Computed values

## beta-Ga$_{2}$O$_{3}$, Cl incorporated on the O sublattice (Cl$_{\mathrm{O}}$), at the 4i position with 3 Ga nearest neighbours at 1.91 Å on average
DD-RSH-CAM results
nearest-neighbor Cl-Ga distance (charge state +1): 2.28 Å
chlorine displacement from the lattice site in the +1 charge state: 0.42 Å